Calculated properties

Calculations on Al6CoCu2Ni (P3m1) with r²SCAN yield an average DOS within approximately ±0.2 eV of the Fermi level of 0.217 states/eV per atom. Calculations on the GeSnTe2 (010) surface (Cm) (film thickness 10.7 Å) with GGA-PBEsol yield a surface energy γ of 0.38 J m-2. With GGA-PBE, we obtain for CdPdSc2Zn2 (Amm2) a calculated band gap of 0.00 eV. With SevenNet-0 (machine-learned potential), we obtain for a neutral Cu interstitial in GeSi5C6 (P3m1) (48-atom cell, from the pure elements) a defect formation energy of 3.59 eV. With rSCAN, we obtain for the C49 Si2Ti (001) surface (film thickness 8.9 Å) a work function φ of 4.64 eV. When Si2Ti (Fddd) is measured, the work function is 3.95 eV. With GGA-PBEsol, we obtain for a neutral iron monovacancy (V(Fe)) in AlFeLa2O6 (R-3) (40-atom host supercell) (remark: doubtful) an average DOS within approximately ±0.4 eV of the Fermi level of 0.265 states/eV per atom, a degree of spin polarisation around E_F of -99.05 %, a total spin moment m_s of the cell of 6 μ_B and a maximum local spin moment of 1.634 μ_B. With LDA, we obtain for a carbon-for-nitrogen substitution (C(N)) (site 2 of 4) in AlN6Sc5 (P2/m) (1/12 substitution) (remark: doubtful: it includes the strain energy of another functional's geometry) a substitutional energy of 4.61 eV. Calculations on GeHfO8TiZr (Pmmm) with GGA-PBE yield a ρ of 6.193 g/cm³, an average nearest-neighbor distance of 1.984 Å, a cell length a of 3.103 Å, a b-axis lattice constant of 6.642 Å, a lattice parameter c of 6.743 Å and an average distance from Hf to its 6 nearest neighbors of 2.079 Å. Calculations on Al2In3P5 (Imm2) with revPBE (remark: doubtful: it includes the strain energy of another functional's geometry) yield an enthalpy of formation of -0.40 eV/atom. With GGA-PBEsol, we obtain for C2CdO6Zn (R-3) a conduction-band effective mass of 0.71 m₀. With MACE-MPA-0 (machine-learned potential), we obtain for ZnSiO3 (R32) a bulk elastic modulus of 205 GPa. As measured, ZnSiO3 (ilmenite) has a bulk modulus of 216 GPa (K' assumed 4, static compression XRD). Calculations on the NbS (11-20) surface (P-6m2) (film thickness 9.8 Å) with WC (remark: doubtful: it includes the strain energy of another functional's geometry) yield a surface energy γ of 1.49 J m-2. With r²SCAN, we obtain for the (010) surface of CdZnO2 (Cm) (5.1 Å film) an ionization energy of 5.91 eV. Calculations on a neutral manganese monovacancy (V(Mn)) in B4MnTa (R3m) (in-plane strain: +1% biaxial, plane: (0001), cell size: 24 atoms, μ_i = μ_i(pure element)) with GGA-PBEsol yield a defect formation energy of 2.88 eV. With GGA-PBEsol, we obtain for the Al3Pt2 (10-10) surface (P-3m1) (film thickness 3.7 Å) a work function φ of 4.62 eV. With r²SCAN+rVV10, we obtain for the (001) surface of ZrTiO4 (P21) (15.4 Å film) (remark: doubtful: it includes the strain energy of another functional's geometry) a surface energy γ of 2.67 J m-2.